transition-state theory on r²SCAN+rVV10 gives the reaction Ru(EtCp)2 → Ru(EtCp)* + EtCp* (Ru(EtCp)2 = bis(ethylcyclopentadienyl)ruthenium) at a full inhibitor layer of aniline (bound by aniline → aniline*; 3.3 per nm²) on amorphous HfO2 with a surface F density of 6.7 nm⁻² (1.19 nm² supercell, gas pressure 10 Pa) (remark: not checked against measurements; from a constrained structure, not a true saddle; one patch of a glass that a learned potential made; the final products' energy is unknown; the slab has a lower form; with estimated vibrations) a lg(r_net / s⁻¹) per site, competing pathways excluded, T = 150 °C of -46.8, a lg(r_net / s⁻¹) per site, competing pathways excluded, T = 250 °C of -38.1 and a lg(r_net / s⁻¹) per site, competing pathways excluded, T = 350 °C of -32.1.

transition-state theory on r²SCAN+rVV10 gives tris(methylcyclopentadienyl)yttrium adsorbed on a full inhibitor layer of aniline (bound by aniline → C6H6N* + ½ H2; 4.5 per nm²) on pristine TiN(100) (1.78 nm² supercell, gas pressure 10 Pa) (remark: not checked against measurements; with estimated vibrations) a log10 θeq of the intact molecule at 250 °C, neglecting reactions of -9.9.

optB88-vdW//r²SCAN+rVV10 gives the reaction HfCl4 → HfCl3* + Cl* at a full inhibitor layer of benzoic acid (bound by PhCOOH → C7H5O2* + ½ H2; 5.4 per nm²), less one molecule per cell, on Cu (111), bare (1.48 nm² supercell) (remark: not checked against measurements; the inhibitors move aside, over an unknown barrier) a ΔE, separated reactants → adsorbed products of 0.01 eV.

transition-state theory on rev-vdW-DF2//r²SCAN+rVV10 predicts that the reaction [C5H6O2]H* + Hf(NEtMe)4 → [C5H6O2]Hf(NEtMe)3* + HNEtMe (Hf(NEtMe)4 = tetrakis(ethylmethylamido)hafnium) at a full inhibitor layer of acetylacetone (enol) (bound by Hacac → C5H7O2* + ½ H2; 2.5 per nm²) on Ru (0001), bare (1.57 nm² supercell, gas pressure 10 Pa) (remark: not checked against measurements; with estimated vibrations) has a log10 k in s⁻¹ for the product desorption step at 250 °C of 12.7.

transition-state theory on r²SCAN+rVV10 gives tris(dimethylamino)silane adsorbed on a full inhibitor layer of (dimethylamino)trimethylsilane (bound by SiMe3(NMe2) + H* → SiC3H9* + C2H7N; 0.7 per nm²) on methylated amorphous SiO2 with 2.8 Si-CH3/nm² and 1.4 OH/nm² (model of SiOCH) (1.45 nm² supercell) (remark: not checked against measurements; one patch of a glass that a learned potential made; the slab may have a lower form; with estimated vibrations) an Arrhenius parameter Ea of molecular desorption at 250 °C of 0.62 eV, a log10 of the attempt frequency for molecular desorption in s⁻¹ at 250 °C of 18.3, a base-10 logarithm of the rate constant for desorption of the intact molecule in s⁻¹ at 150 °C of 10.9 and a base-10 logarithm of the rate constant for desorption of the intact molecule in s⁻¹ at 250 °C of 12.3.

transition-state theory on optB88-vdW//r²SCAN+rVV10 gives bis(ethylbenzene)molybdenum adsorbed on a full inhibitor layer of butanethiol (bound by BuSH → C4H9S* + ½ H2; 6.1 per nm²), less one molecule per cell, on W (110), bare (1.48 nm² supercell, gas pressure 10 Pa) (remark: not checked against measurements; a structure isn't fully relaxed; the reference layer relaxed to a lower form; with estimated vibrations) a log10 θeq of the intact molecule at 250 °C, neglecting reactions of -7.6.

rev-vdW-DF2//r²SCAN+rVV10 predicts that MoCl5 adsorbed on a full inhibitor layer of butyltrihydroxysilane (bound by Si(nBu)(OH)3 → SiC4H11O3* + ½ H2; 5.2 per nm²), less one molecule per cell, on Mo (110), bare (1.54 nm² supercell) (remark: not checked against measurements; includes a rearrangement of the surface; the adsorbed precursor is ionized, so this holds only at about one per cell; the reference layer relaxed to a lower form) has a molecular ΔE_ads (negative for binding) of -1.48 eV.